Computed values

compound; symmetry; system; functional; remark; result
CH3C(CH3)N(ads) on NiSi2(111) with Si termination; -; -; RPBE//rev-vdW-DF2; the same calculation in rev-vdW-DF2 missed its lab check; E_form (ref. CH4(g), NH3(g), H2(g)) 3.23 eV
gaseous SiMe(NMe2)3; -; name: tris(dimethylamino)(methyl)silane; ωB97M-V without VV10//ωB97X-D3(BJ); -; electric dipole moment 0.32 D
gaseous AlH3(NCMe)⁺; -; doublet, cation of: (acetonitrile)trihydridoaluminium; ωB97X-D3(BJ); -; largest hydrogen–aluminum–nitrogen bond angle 115 °
amorphous InGaZnO4 of low density (4.75 g/cm³); -; "In atom (bonded to 5 O; 2.51 Å from the defect) at interstitial H (charge -1; as a hydroxyl; nearest metals In at 2.5 Å, Zn at 2.5 Å, In at 2.8 Å, Ga at 2.9 Å and In at 3.0 Å)"; r2SCAN; "such values missed their lab check, which had only other elements; a learned potential made the glass; metals trap two of the electrons, and in HSE06 such forms are almost never as stable as charge +1"; "¹¹⁵In quadrupolar coupling constant C_Q 186 MHz; ηQ 0.38"
bare TiN(100) facet; -; reaction MoO2Cl2 → MoO2Cl* + Cl* (dissociative adsorption), in-plane supercell area 1.16 nm²; r²SCAN+rVV10; -; "TS bond length of the Mo–Cl bond that is cleaved 3.94 Å; lower bound on the imaginary mode frequency at the first-order saddle point 67 1/cm"
gaseous iPr-amd⁻; -; singlet, anion of: the neutral radical of the N,N'-diisopropylacetamidinato ligand; ωB97X-D3(BJ); -; "least positive Hirshfeld (stockholder) charge carried by any one CH3 group -0.06 e; maximum Hirshfeld partial charge among the CH3 groups -0.05 e; stockholder (Hirshfeld) charge on the C atom that carries no H 0.03 e; minimum Hirshfeld charge on a single N atom -0.34 e; maximum Hirshfeld partial charge among the N atoms -0.31 e; charge on each CH unit by Hirshfeld partitioning -0.03 e"
Co_5 cluster on uncovered β-Mo2N(001); -; lowest-energy structure lying parallel to the surface; PBEsol; -; "smallest Co-Co separation within the cluster 2.37 Å; shortest adsorbate–N(surface) distance 1.80 Å; cluster net charge from Bader analysis -0.84 e; sum of the Hirshfeld spin moments of the cluster atoms 5.5 μ_B; E_adh, frozen free-cluster reference (positive = bound) 15.15 eV"
bixbyite indium sesquioxide; -; Fe dopant on an In site (Fe_In), defect charge +2, S = 3/2, In position (6 × O, d_avg = 2.18 Å), ~S6 point symmetry; HSE06; -; "total spin-up minus spin-down population of the Fe atoms 3.25 electrons; total spin-up minus spin-down population of the In atoms 0.05 electrons; total spin-up minus spin-down population of the O atoms -0.30 electrons"
Hf0.5Zr0.5O2 + 6.25 at.% Ge (cation basis), orthorhombic Pbca, antipolar; -; epitaxially strained to the (001) plane of the polar phase at +1% biaxial strain, in its own lowest-energy orientation, single Hf15Zr15Ge2O64 SQS; HSE06 on r²SCAN+rVV10 geometries; not checked against measurements; relative energy with respect to the ferroelectric Pca2_1 film 37.8 meV per formula unit
amorphous 4:1:1 indium-gallium-zinc oxide; -; Zn atom (bonded to 5 O at 2.00 to 2.16 Å), pristine, quenched model 3; LAK on r²SCAN geometries; "such values missed their lab check; a learned potential made the glass"; C_Q(⁶⁷Zn) 27.0 MHz
alpha-quartz silicon dioxide; #154; F–F defect pair (F_O–F_O), charge 0, C1 symmetry, local vibrational mode: the only one, mainly a stretch of Si-F, in a phonon gap; PBEsol at r²SCAN's lattice; "its lab check passed, but had no case like this; the structure may be metastable in r2SCAN"; mode frequency (harmonic) 924 1/cm
amorphous 2:1:1 indium-gallium-zinc oxide; -; "O atom (neighbours In at 2.05 Å (which has 5 O), In at 2.06 Å (5 O), In at 2.17 Å (6 O); 2.97 Å from the defect) at an O vacancy (charge +1; the missing O was bonded to 3 In and 1 Ga; nearest metals In at 1.9 Å, Ga at 2.2 Å, In at 2.7 Å, In at 3.4 Å and In at 3.6 Å)"; r2SCAN; "not checked against measurements; a learned potential made the glass; this form is never the stable one in HSE06"; "contact hyperfine parameter for O-17 -61.9 MHz; principal ¹⁷O hyperfine coupling constant of smallest magnitude -50.5 MHz; ¹⁷O hyperfine principal value (intermediate in magnitude) -50.9 MHz; largest-magnitude principal value of the ¹⁷O hyperfine tensor -84.2 MHz"